Q: What does r2SCAN-L give for orthorhombic Ta5Mo in Cmmm (pressure: 8 GPa)?
A: The density of states within about 0.2 eV of the Fermi level is 1.100 states/eV per atom.

Q: What does WC give for trigonal PtAgCuAl5 in P3m1?
A: The density of states within about 0.2 eV of the Fermi level is 0.265 states/eV per atom.

Q: What does HSE06 hybrid DFT give for monoclinic RhRu4Ni3 in P2/m?
A: The density of states within about 0.2 eV of the Fermi level is 0.852 states/eV per atom, the shear modulus (Hill average) is 149.6 GPa, the Young's modulus (Hill average) is 382.4 GPa, the Poisson's ratio (Hill average) is 0.278, the longitudinal speed of sound in a polycrystal is 6.527 km/s and the transverse speed of sound in a polycrystal is 3.618 km/s.

Task: estimate the HSEsol result for hexagonal ScHfNi4Al2 in P-6m2.
Answer: density of states within about 0.2 eV of the Fermi level 0.555 states/eV per atom, shear modulus (Hill average) 52.45 GPa, Young's modulus (Hill average) 141.2 GPa, elastic constant C11 240.9 GPa, elastic constant C12 121.2 GPa and elastic constant C13 111.1 GPa

Q: What does MS-PBEl give for trigonal RuNi2Al3 in P-3m1?
A: The density of states within about 0.2 eV of the Fermi level is 0.508 states/eV per atom.

Task: estimate the HSE06 hybrid DFT result for monoclinic Ta2Nb4FeIr in Pm.
Answer: density of states within about 0.2 eV of the Fermi level 0.372 states/eV per atom

Task: estimate the r2SCAN meta-GGA result for tetragonal Sc2TiCu in P4/mmm (-0.5% uniaxial strain parallel to [001]).
Answer: density of states within about 0.2 eV of the Fermi level 1.142 states/eV per atom, mean Fermi velocity 2.417 10⁵ m/s, energy relative to the unstrained cell 0.208 meV/atom and uniaxial stress, positive in tension -0.306 GPa

Q: What does DFT (PBEsol) give for tetragonal Fe4CoZn5 in P4/mmm (in the Fe4CoAl5 lattice)?
A: The density of states within about 0.2 eV of the Fermi level is 0.957 states/eV per atom, the spin polarisation near the Fermi level is -66.11 %, the largest spin moment on one atom is 2.049 μB, the magnetocrystalline anisotropy per volume (positive for an easy axis) is 0.416 MJ/m³ and the orbital moment of the most magnetic element is 0.084 μB.

Task: estimate the HSE12s result for FePt3 in I4/mmm (-0.75% biaxial strain in the (001) plane).
Answer: density of states within about 0.2 eV of the Fermi level 0.532 states/eV per atom, spin polarisation near the Fermi level -42.36 % and largest spin moment on one atom 3.905 μB
Experimentally, unstrained FePt3 (phase not stated) has an ordered moment of 3.3 μB (for Fe).

Q: What does r2SCAN meta-GGA give for cubic HfFe2Al in Fm-3m (-1% uniaxial strain parallel to [110])?
A: The density of states within about 0.2 eV of the Fermi level is 0.937 states/eV per atom, the mean Fermi velocity is 2.435 10⁵ m/s, the spin polarisation near the Fermi level is -43.18 %, the largest spin moment on one atom is 2.279 μB, the energy relative to the unstrained cell is -0.943 meV/atom and the uniaxial stress, positive in tension is -2.263 GPa.

Q: What does HSE06 hybrid DFT give for orthorhombic TaNiGa in Cmcm (-3% biaxial (010) strain at constant perpendicular cell length)?
A: The density of states within about 0.2 eV of the Fermi level is 0.243 states/eV per atom.

Task: estimate the MS-B86bl result for Mo3Rh in Pm-3n.
Answer: density of states within about 0.2 eV of the Fermi level 1.282 states/eV per atom

Q: What does DFT (PBEsol) give for TiNb2 in Cmcm (+1% biaxial strain in the (100) plane)?
A: The density of states within about 0.2 eV of the Fermi level is 1.579 states/eV per atom, the energy relative to the unstrained cell is 2.139 meV/atom and the mean in-plane stress, positive in tension is 1.776 GPa.

Q: What does SCAN give for rocksalt titanium(IV) carbide?
A: The density of states within about 0.2 eV of the Fermi level is 0.128 states/eV per atom.

Task: estimate the vdW-DF result for Au3Cu7 in C2/m.
Answer: density of states within about 0.2 eV of the Fermi level 0.269 states/eV per atom

Q: What does DFT-LDA give for hexagonal Y3CuAg2Ga3 in P-62m?
A: The density of states within about 0.2 eV of the Fermi level is 0.510 states/eV per atom.

Q: What does r2SCAN meta-GGA give for Fr2PdF5 in P4/mmm (+1% biaxial strain in the (001) plane, other dimensions held)?
A: The density of states within about 0.2 eV of the Fermi level is 0.073 states/eV per atom, the energy relative to the unstrained cell is 0.004 meV/atom and the mean in-plane stress, positive in tension is 0.405 GPa.

Q: What does BEEF-vdW give for tetragonal TiW2Al5 in P4/mmm?
A: The density of states within about 0.2 eV of the Fermi level is 0.622 states/eV per atom.

Task: estimate the r2SCAN meta-GGA result for monoclinic Ta2MoGe2Si4 in C2 (pressure: 9 GPa).
Answer: density of states within about 0.2 eV of the Fermi level 0.289 states/eV per atom

Task: estimate the optB88-vdW result for Y6CoBiSb in P-6 (remark: doubtful: the average over energy may be far from the value at the Fermi level itself, and can even change the other way).
Answer: density of states within about 0.2 eV of the Fermi level 1.299 states/eV per atom

Task: estimate the DFT-LDA result for an ultrathin sheet of HfTaS2Se2 (both in-plane lattice constants changed by +2.4%).
Answer: density of states within about 0.2 eV of the Fermi level 0.361 states/eV per atom, energy relative to the unstrained cell 12.66 meV/atom and mean in-plane stress, positive in tension 2.306 N/m

Q: What does r2SCAN+rVV10 give for monoclinic CuPbS3 in P21/m (remark: doubtful: the cell's symmetry or starting geometry may have kept it from a lower structure)?
A: The density of states within about 0.2 eV of the Fermi level is 0.466 states/eV per atom.

Task: estimate the DFT (PBEsol) result for Hf6ZrTiAs2 in P4/mmm.
Answer: density of states within about 0.2 eV of the Fermi level 0.998 states/eV per atom

Task: estimate the HSE06 hybrid DFT result for trigonal TiNb3CN3 in P3m1 (-0.8% equibiaxial strain in (0001)).
Answer: density of states within about 0.2 eV of the Fermi level 0.311 states/eV per atom

Q: What does PBEsol+SOC give for hexagonal ZrNi2Sb in P63/mmc?
A: The density of states within about 0.2 eV of the Fermi level is 0.747 states/eV per atom.

Task: estimate the r2SCAN+rVV10 result for TiMnTe4 in C2/m (at 8 GPa).
Answer: density of states within about 0.2 eV of the Fermi level 0.382 states/eV per atom, spin polarisation near the Fermi level 47.02 % and largest spin moment on one atom 3.511 μB

Q: What does DFT-LDA give for tetragonal Na3MoO4 in I-42m (in the Na3CrO4 lattice)?
A: The density of states within about 0.2 eV of the Fermi level is 0.449 states/eV per atom, the spin polarisation near the Fermi level is 54.09 % and the largest spin moment on one atom is 0.547 μB.

Q: What does revTPSS give for Ir7Sn in Fm-3m (+2.4% uniaxial strain along [110])?
A: The density of states within about 0.2 eV of the Fermi level is 0.802 states/eV per atom, the energy relative to the unstrained cell is 11.41 meV/atom and the uniaxial stress, positive in tension is 10.34 GPa.

Task: estimate the HSE06 hybrid DFT result for YNi2B2 in Fddd (-1% uniaxial strain along [001]).
Answer: density of states within about 0.2 eV of the Fermi level 0.334 states/eV per atom, energy relative to the unstrained cell 0.547 meV/atom and uniaxial stress, positive in tension -1.503 GPa

Q: What does OFR2 give for orthorhombic Rh4CuAl3 in Pmmm (pressure: 4.5 GPa)?
A: The density of states within about 0.2 eV of the Fermi level is 0.418 states/eV per atom.

Task: estimate the r2SCAN meta-GGA result for HfZr in P-6m2 (+3% biaxial strain in the (0001) plane, other dimensions held).
Answer: density of states within about 0.2 eV of the Fermi level 0.780 states/eV per atom, mean Fermi velocity 3.863 10⁵ m/s, energy relative to the unstrained cell 29.04 meV/atom and mean in-plane stress, positive in tension 6.535 GPa

Q: What does MS-PBEl give for monoclinic InAl3N3As in Cm (in the InAl3N3P lattice)?
A: The density of states within about 0.2 eV of the Fermi level is 0.132 states/eV per atom.